First-principles data

* O$_{6}$S$_{2}$TiZr$_{3}$ (space group Pm, no. 6): SevenNet-l3i5 (machine-learned potential) cell volume per atom 15 Å3/atom
* w-AsB, -1.2% biaxial strain in the (0001) plane: GW (G₀W₀@PBE) computed energy band gap 1.8 eV [observed: unstrained AsB (zincblende, F-43m): band gap 1.82 eV]
* AsB$_{5}$GaN$_{5}$ (space group P3m1, no. 156): GFN1-xTB (tight binding) lowest optical-branch frequency at the BZ center (negative for an imaginary mode) -74.79 cm-1
* I$_{8}$Nb$_{3}$, atomically thin sheet: DFT (LDA) electron work function 4.4 eV
* MnFeNi6 (space group P4/mmm): BLYP density of states within about 0.4 eV of the Fermi energy 0.842 states/eV per atom, spin polarization P close to the Fermi level -22.74 %, maximum spin magnetic moment on a single atom 3.074 μB
* LaO$_{6}$Ti$_{2}$Y (space group P4/mmm, no. 123): RPBE (remark: doubtful: it includes the strain energy of another functional's geometry) formation energy from the elements -3.0 eV atom⁻¹
* Cs$_{2}$HgS$_{2}$ (space group Pbam, no. 55): GLLB-SC computed E$_{g}$^dir 4.524 eV
* VGe2As, sheet, -0.5% biaxial strain in its plane: DFT (PBE) density of states within about 0.2 eV of the Fermi energy 0.430 states/eV per atom, E(ε) − E(0) 0.298 meV atom⁻¹, mean in-plane 2D stress (positive = tensile) -0.273 N/m
* As$_{4}$Mg$_{4}$RbSc (space group P2/m, no. 10), +1% biaxial strain in the (001) plane: DFT (PBE) effective mass of electrons 0.40 mₑ
* GaS, atomically thin sheet: DFT (PBEsol) (remark: without LO-TO splitting) highest optical phonon frequency at Γ 360 cm-1
* Co$_{3}$Cu$_{2}$Ni$_{3}$ (space group Pmm2, no. 25), +2% biaxial strain in the (100) plane: WC density of states within about 0.2 eV of the Fermi energy 1.097 states/eV per atom, spin polarization P close to the Fermi level -67.57 %, maximum spin magnetic moment on a single atom 1.711 μB
* FeMnNiPt (space group Cmmm, no. 65), at 4.5 GPa: DFT (LDA) (remark: doubtful) density of states within about 0.2 eV of the Fermi energy 1.322 states/eV per atom